Calculated properties

ZB gallium arsenide, Co at an interstitial site (Co<sub>i</sub>), charge +1, spin 1, about Td symmetry, nucleus: As with 4 Ga at 2.45 to 2.46 Å, 6.34 Å from the atom with the most spin, mean of 24 alike; DFT-HSE06 (remark: the isotropic part lacks core polarization; in a test radical the isotropic part was over 25% off the all-electron value); isotropic hyperfine coupling to arsenic-75 1.45 MHz; ⁷⁵As dipolar hyperfine coupling A<sub>dip</sub> (A∥ = A<sub>iso</sub> + 2A_dip) 0.22 MHz